[r2SCAN+rVV10] C18H42B20 (space group P-1): ΔH_f = -0.09 eV atom⁻¹
[r2SCAN+rVV10] InIBr4 (space group C2/c): m_dh* = 6.5 mₑ, effective density of states in the valence band at 300 K = 4.1e+20 cm^-3, energy separation between the two highest valence bands = 0.00 eV
[r²SCAN] Ba1 In1 Sr1 (space group I4mm): real part of the dielectric function at 633 nm = -5.6, imaginary permittivity ε″ at 633 nm = 8.5
[r2SCAN+SOC] Li2 O4 Pb1 Ti1 (space group Pmn2₁): spin-splitting energy ΔE (VB) = 0.00 meV, valence-band spin-splitting constant = 0.05 eV Å, SOC-induced conduction-band spin splitting = 24 meV
[r²SCAN] VPd3 (space group Pm-3m): abs. cross section per particle volume (small sphere in water, 400–700 nm) = 12 μm²/μm³, abs. cross section per particle volume (small sphere in water, 700–1350 nm) = 4.0 μm²/μm³
[r²SCAN] Cr1 Ni1 Pd2 (space group P4/mmm): m(Ni) = 0.64 μ_B, m(Pd) = 0.08 μ_B
[r²SCAN] Ni5 Sb1 (space group Cmmm): ε_2^inter(3 eV) = 8.9, ε_2^inter(5 eV) = 8.2
[r2SCAN+U+rVV10] Fr2VCl5F (space group I4mm): ΔH_f = -2.02 eV atom⁻¹
[r2SCAN+rVV10] K₂CaZr(C₂O₄)₄·8H₂O (space group I-4): calculated density = 2.12 g/cm³
[r²SCAN] CrTeS (space group F-43m): magnitude of the Cr spin magnetic moment with spin-orbit coupling = 2.46 μ_B
[r²SCAN] In2 Mg6 Pd1 (space group P-62m): bare conduction-electron plasma energy E_p = 5.51 eV, smallest principal value of unscreened ħω_p = 5.26 eV, lowest plasmon energy = 11.32 eV, −ε_1/ε_2 at 633 nm = 1.1, total solar absorptance of an opaque surface = 22 %, daylight transmittance of a 10 nm film = 18 %
[r2SCAN+rVV10 shifted to the HSE06 gap] TiICl3 (space group P21/m): n_∞ = 1.96, electronic contribution to the dielectric constant = 3.84, index of refraction at 589 nm = 2.08, birefringence in the long-wavelength limit = 0.224, birefringence Δn at 589 nm = 0.344, Abbe number V_d = 8.5
[r²SCAN] Mg2 Pt1 Sn1 Sr1 (space group I4mm): mean Bader charge on strontium atoms = 1.40 e, mean Bader charge on magnesium atoms = 1.47 e, mean Bader charge on platinum atoms = -2.57 e, mean Bader charge on tin atoms = -1.77 e
[r²SCAN] Sr3PuO6 (space group R-3): shortest Pu–O distance = 2.07 Å, shortest Sr–O distance = 2.46 Å
[r²SCAN] F6 H1 K1 Pb1 (space group P1): average Bader volume per K atom = 20.2 Å^3, average Bader volume per Pb atom = 13.4 Å^3, average Bader volume per H atom = 0.8 Å^3, average Bader volume per F atom = 16.3 Å^3
[r²SCAN] Ag1 Ba1 Ge2 Pd1 (space group I-4m2): ε_2^inter(3 eV) = 8.5, ε_2^inter(5 eV) = 6.0
[r²SCAN] Fe3 Pt2 Rh3 (space group Pmmm): J_s = 0.34 T, spin polarization P at the Fermi energy = 7 %
[r2SCAN+rVV10] K3 Nd2 Pr1 S6 (space group C2/m): conduction-band density-of-states effective mass = 1.4 mₑ, effective conduction band density of states (300 K) = 4e+19 cm^-3, energy separation to the next conduction band = 0.44 eV, m_h* = 0.96 mₑ, m_dh* = 1.7 mₑ, effective density of states in the valence band at 300 K = 5.6e+19 cm^-3
[r²SCAN] Ti8AlGe2 (space group C2/m): magnitude of C_Q(Ge) = 25.1 MHz, highest zero-field quadrupole resonance frequency of the Ge nuclei = 4.08 MHz
[r²SCAN] La4 Ni3 Si1 (space group Pmm2): computed electronic band gap = 0.00 eV
[r2SCAN+U shifted to the HSE06 gap] Ba2 F9 Ni2 Rb1 (space group R3m): n_∞ = 1.57, electronic contribution to the dielectric constant = 2.46, index of refraction at 589 nm = 1.58, birefringence in the long-wavelength limit = 0.002, birefringence Δn at 589 nm = 0.002, Abbe number V_d = 79
[r²SCAN] La2Au3Zn2 (space group Cmcm): intraband plasma frequency = 3.28 eV, square root of the mean-square Fermi velocity = 3.98 ×10⁵ m/s, electrical resistivity times electron MFP = 19.8 ×10⁻¹⁶ Ω m², ω_p,min = 2.08 eV, highest plasma frequency ω_p in any direction = 4.42 eV, product of bulk resistivity and mean free path (ρ_0λ) along the optimal axis = 11.8 ×10⁻¹⁶ Ω m²
[r²SCAN] Nb1 Pt1 Ta2 (space group P4₂/mmc): mean Bader charge on tantalum atoms = 0.70 e, mean Bader charge on niobium atoms = 0.75 e, mean Bader charge on platinum atoms = -2.14 e
[r2SCAN+rVV10] Nd3 Sb5 Ti1 (space group P6₃/mcm): real part of the dielectric function at 633 nm = 5.6, imaginary permittivity ε″ at 633 nm = 23